Computed values

We ran r²SCAN on rhombohedral Ti₃Mg₂O₈ (011̄2) (#166) and found that its surface energy is 0.7 J/m2. We ran r2SCAN+rVV10 on orthorhombic ScZn₂LiS₄ (101) (#31) and found that its surface energy is 0.6 J/m2. When tetragonal InAgI₂ (101) (#140) is calculated with r²SCAN, the surface energy is 0.1 J/m2. We ran r²SCAN on cubic GaVTi₂ (110) (#216) and found that its surface energy is 1.7 J/m2. When the (331) surface of HfTaCo2 (Fm-3m) is calculated with r²SCAN, the surface energy is 2.6 J/m2. When orthorhombic NbTiAsSe (010) (#26) is calculated with PBEsol, the surface energy is 1.4 J/m2. We ran r²SCAN on cubic AlTiMn₂ (210) (#225) and found that its surface energy is 1.9 J/m2. We ran r²SCAN on hexagonal PtMn₆Si (112̄0) (#187) and found that its surface energy is 1.7 J/m2. We ran r²SCAN on cubic Pd₆VSb (111) (#225) and found that its surface energy is 1.4 J/m2. We ran r²SCAN on rhombohedral Ba₃Sb₂O₈ (0001) (#166) and found that its surface energy is 0.7 J/m2. We ran r²SCAN on trigonal AlGaZnAs₂Se (011̄3) (#156) and found that its surface energy is 0.8 J/m2. We ran PBEsol on orthorhombic Zr₃O (190) (#36) and found that its surface energy is 1.9 J/m2. We ran r²SCAN on cubic InRhNi₂ (331) (#216) and found that its surface energy is 1.6 J/m2. When trigonal SrAs₂O₆ (101̄1) (#162) is calculated with r2SCAN+rVV10, the surface energy is 0.9 J/m2. When monoclinic Tc₂OBr₂Cl₄ (101̄) (#12) is calculated with r2SCAN+rVV10, the surface energy is 0.2 J/m2. We ran r²SCAN on orthorhombic CdTeO₂F₂ (111) (#63) (remark: perhaps lowered by a distortion) and found that its surface energy is 0.4 J/m2. We ran r²SCAN on the (011) surface of CdFeO3 (Pnma) and found that its surface energy is 1.0 J/m2. When trigonal Al₄Cr₄V₃Nb (011̄3) (#164) is calculated with r²SCAN, the surface energy is 2.2 J/m2. When orthorhombic Co₃Mn (015) (#71) is calculated with r²SCAN, the surface energy is 2.6 J/m2. We ran r²SCAN on hexagonal Fe₆TaP₄ (101̄1) (#187) and found that its surface energy is 1.8 J/m2. We ran r²SCAN on tetragonal ZrTe (103) (#109) and found that its surface energy is 1.1 J/m2. We ran PBEsol on orthorhombic Fe₄Mo₄GeSi₃ (101) (#31) (without spin polarization) and found that its surface energy is 2.6 J/m2. We ran r2SCAN+rVV10 on monoclinic AsS₂ (111̄) (#4) and found that its surface energy is 0.2 J/m2. We ran PBEsol on the (21-30) surface of NbWFe4 (P63mc) and found that its surface energy is 3.4 J/m2. We ran r²SCAN on tetragonal LiBe₄H₂₁B₄ (001) (#79) and found that its surface energy is 0.0 J/m2. When monoclinic Cs₂Se₂O₇ (010) (#15) is calculated with r²SCAN, the surface energy is 0.2 J/m2. When tetragonal Os₃Zr₅C (001) (#123) is calculated with r²SCAN, the surface energy is 2.1 J/m2. When rhombohedral RhFeCa₃O₆ (112̄0) (#167) is calculated with r2SCAN+U, the surface energy is 1.1 J/m2. We ran r2SCAN+rVV10 on the (11-20) surface of Li3SrCuTe3 (R3m) and found that its surface energy is 0.5 J/m2. We ran r²SCAN on the (110) surface of LiAlGeSe4 (I-4) and found that its surface energy is 0.5 J/m2. We ran r²SCAN on the (100) surface of SbO2 (Cc) and found that its surface energy is 0.3 J/m2. We ran r²SCAN on the (10-10) surface of MgBe3SiP4 (P63mc) and found that its surface energy is 0.7 J/m2.